First-principles data

| formula | space group | system | theory | remark | result |
|---|---|---|---|---|---|
| Y₂Mg₁₇ | R3̄m | - | r²SCAN | - | theoretical E_g 0.00 eV |
| K₆AlAs₂ | Ibam | - | r²SCAN | - | ρ 1.56 g/cm3; ΔE vs. competing phases 46 meV atom⁻¹; energy of cohesion 2.01 eV/atom; DOS at the Fermi level 0.26 per eV per atom |
| OsV₂S₆ | P6₃/mcm | - | HSE | - | theoretical smallest direct gap 1.37 eV; theoretical band gap with SOC 1.22 eV |
| Hf₂Mn₃Ir | R3̄m | - | r²SCAN | the magnetic order is undecided | maximum local moment m_max 3.09 μB; μ_0M 0.00 T; absolute value of the spin polarization at E_F 0.00 %; min(E_non-FM) − E_FM -54 meV per magnetic atom |
| ScTi4C4O | P42/m | - | r²SCAN | - | atomic volume 10.4 Å^3/atom |
| RuN₂O₂F₄ | C2/m | - | optB86b-vdW | - | ΔH_f -0.94 eV/atom |
| Hf₅Te₄ | I4/m | - | r²SCAN, with independent particles | - | 365 nm k value of the film 1.74; film refractive index at 365 nm 2.63 |
| BaBi3O4TeI | Pmn21 | (010) surface | r²SCAN | - | specific surface energy 0.28 J/m2 |